DFT results

1. I₈Br₃Cl (space group P1, #1): r2SCAN+D3(BJ) mean electronic relative permittivity 6.405, long-wavelength refractive index (mean over directions) 2.531
2. CuGaC4P4 (space group P-43m): PBEsol mean electronic relative permittivity 3.674, long-wavelength refractive index (mean over directions) 1.917, birefringence (extraordinary less ordinary index) 0.000
3. half-Heusler TiPdGe: r2SCAN (remark: doubtful) mean electronic relative permittivity 20.07, long-wavelength refractive index (mean over directions) 4.480
4. CsRb₂KH₄ (space group P4/mmm, #123): PBEsol mean electronic relative permittivity 3.021, long-wavelength refractive index (mean over directions) 1.738, birefringence (extraordinary less ordinary index) 0.005